Crystal; Symmetry; Functional; Mixing energy relative to AuS2Cl and CuS2Cl in the C2221 structure [meV/atom]
CuAuS4Cl2; C2, No. 5; HSE06+D3; 1.416